Simulation summary

rhombohedral cesium strontium fluoride (No. 167); PET-MAD-S 1.6 (machine-learned potential); E<sub>f</sub>: -3.7 eV atom⁻¹
orthorhombic ordered Hf<sub>0.5</sub>Ti<sub>0.5</sub>Si<sub>2</sub> (No. 22); PET-OMat-S (machine-learned potential); E<sub>f</sub>: -0.5 eV atom⁻¹
YCd2Ge2 (P-3m1); DFT (PBE); E<sub>f</sub>: -0.3 eV atom⁻¹
Ge2Sc2SeTe4 (Cm); MACE-MPA-0 (machine-learned potential); E<sub>f</sub>: -0.7 eV atom⁻¹
orthorhombic Br<sub>6</sub>Cs<sub>2</sub>PbZn (No. 25); BLYP+D3; E<sub>f</sub>: -1.9 eV atom⁻¹
WMo2N3 (P63/mmc); PET-OMat-S (machine-learned potential); E<sub>f</sub>: -0.4 eV atom⁻¹
Nb7MoN8 (Pmm2); DFT (r2SCAN); E<sub>f</sub>: -1.2 eV atom⁻¹
tetragonal CMnZr (No. 119); DFT (PBEsol); E<sub>f</sub>: -0.1 eV atom⁻¹
monoclinic ordered Hf<sub>0.8</sub>Zr<sub>0.2</sub>S<sub>2</sub> (No. 12); DFT (PBEsol); E<sub>f</sub>: -1.3 eV atom⁻¹
rhombohedral BiSbTe<sub>3</sub> (No. 160); r2SCAN+rVV10; E<sub>f</sub>: -0.2 eV atom⁻¹
Mo3WS8 (Imm2); PET-OMat-S+D3(BJ) (machine-learned potential); E<sub>f</sub>: -1.0 eV atom⁻¹
Al3B3N4P2 (Amm2); SevenNet-l3i5 (machine-learned potential) (remark: doubtful: it includes the strain energy of another functional's geometry); E<sub>f</sub>: -0.4 eV atom⁻¹